{"formula": "Os2Al3", "sg": "I4/mmm", "case": "free-standing 0.77 nm diameter [110] nanowire, 15 atoms per repeat, as Al9Os6", "xc": "r2SCAN meta-GGA", "remark": "this method missed its lab check on elements' work functions; magnetic here, unlike the bulk, perhaps spuriously", "work function [eV]": 4.45}
{"formula": "SiF/Ti5Si3(0001), Si/Ti-terminated surface", "case": "1.44 nm² of surface per periodic cell", "xc": "rev-vdW-DF2", "work function (14.6 per nm²) [eV]": 7.10, "mean Bader charge per adsorbate (14.6 per nm²) [e]": -0.20}
{"formula": "bare Ag(111) following sulfur adsorption, 6.9 × 10¹⁴ cm⁻² S added", "case": "simulation cell with a 0.86 nm² cross-section parallel to the surface", "xc": "rev-vdW-DF2//r2SCAN+rVV10", "remark": "a rebuilt layer, which a real surface needn't reach; r2SCAN+rVV10 missed its lab check on level shifts", "work function [eV]": 5.10, "change in work function from the unmodified surface [eV]": 0.36}
{"formula": "Pt2 Si1", "sg": "#139", "case": "unsupported nanowire of diameter 0.77 nm with its axis along [001], made, modeled as a periodic Pt12Si6 cell of 18 atoms", "xc": "PBEsol on rescaled r2SCAN geometries", "remark": "this method missed its lab check on elements' work functions; run without spin, though it may be magnetic", "work function [eV]": 4.93}
{"formula": "Re", "sg": "#194", "case": "unsupported nanowire of diameter 0.97 nm with its axis along [2-1-10], made, 14 atoms in one repeat length", "xc": "r2SCAN meta-GGA", "remark": "this method missed its lab check on elements' work functions", "work function [eV]": 4.66}
{"formula": "Cl adsorbed on clean ZrN(100), coverage 2.4 nm⁻²", "case": "simulation cell with a 0.84 nm² cross-section parallel to the surface", "xc": "rev-vdW-DF2//r2SCAN+rVV10", "work function [eV]": 4.76, "change in work function from the unmodified surface [eV]": 2.03}
{"formula": "Al(CH3) adlayer on Al-terminated NiAl(100)", "case": "1.0 nm² of surface per periodic cell", "xc": "rev-vdW-DF2", "work function (1.0 per nm²) [eV]": 4.42, "mean Bader charge per adsorbate (1.0 per nm²) [e]": 0.27, "work function (2.0 per nm²) [eV]": 4.54, "mean Bader charge per adsorbate (2.0 per nm²) [e]": 0.23, "work function (4.0 per nm²) [eV]": 4.55, "mean Bader charge per adsorbate (4.0 per nm²) [e]": 0.08}
{"formula": "Pd2Al3", "sg": "P-3m1", "case": "free-standing 1.9 nm thick (10-10) film, 16 atomic layers, both faces Al-terminated", "xc": "PBEsol on rescaled r2SCAN geometries", "remark": "this method missed its lab check on elements' work functions", "work function [eV]": 4.02}
{"formula": "lone yttrium adatom on suspended monolayer graphene with a subnanometre one-ring pore (six C atoms removed) whose 6 edge atoms are each capped by one fluorine atom", "case": "adsorption geometry, 72-atom sheet under periodic boundary conditions", "xc": "r2SCAN+rVV10", "work function (on the atom's side) [eV]": 3.56}
{"formula": "Rh(C5H5) fragments adsorbed on Rh(100)", "case": "1.82 nm² of surface per periodic cell", "xc": "rev-vdW-DF2", "remark": "at best metastable in rev-vdW-DF2", "work function (4.4 per nm²) [eV]": 3.85, "mean Bader charge per adsorbate (4.4 per nm²) [e]": -0.05}
{"formula": "Os1 Si1", "sg": "#221", "case": "unsupported nanowire of diameter 0.94 nm with its axis along [111], made, modeled as a periodic Os14Si14 cell of 28 atoms", "xc": "PBEsol on rescaled r2SCAN geometries", "remark": "this method missed its lab check on elements' work functions", "work function [eV]": 4.98}
{"formula": "bare Mo(211) following sulfur adsorption, 16.5 × 10¹⁴ cm⁻² S added", "case": "simulation cell with a 0.97 nm² cross-section parallel to the surface", "xc": "r2SCAN+rVV10", "remark": "a rebuilt layer, which a real surface needn't reach; r2SCAN+rVV10's magnetism here may be an artefact; this method missed its lab check on level shifts", "work function [eV]": 5.28, "change in work function from the unmodified surface [eV]": 1.08}